Crystal, Space group, Theory, Result
C15H9F9Sn, P-1, r²SCAN+rVV10, EFG V_zz (Sn) 18.9 ×10²¹ V/m²; asymmetry parameter of the electric field gradient at Sn 0.15
mozartite CaMnSiO4(OH), -, r²SCAN+U, EFG V_zz (Ca) -3.18 ×10²¹ V/m²; asymmetry parameter of the electric field gradient at Ca 0.55; abs(C_Q) for Ca 3.14 MHz; highest pure quadrupole resonance frequency of calcium 0.651 MHz; EFG V_zz (Mn) 0.95 ×10²¹ V/m²; asymmetry parameter of the electric field gradient at Mn 0.96
Ag2SbPS4, Cm, r2SCAN, EFG V_zz (Sb) -22.4 ×10²¹ V/m²; asymmetry parameter of the electric field gradient at Sb 0.14; abs(C_Q) for Sb 294 MHz; highest pure quadrupole resonance frequency of antimony 87.9 MHz
KPu2Cl7, Cmmm, r²SCAN+U, EFG V_zz (K) -0.68 ×10²¹ V/m²; asymmetry parameter of the electric field gradient at K 0.54; abs(C_Q) for K 0.988 MHz; highest pure quadrupole resonance frequency of potassium 0.518 MHz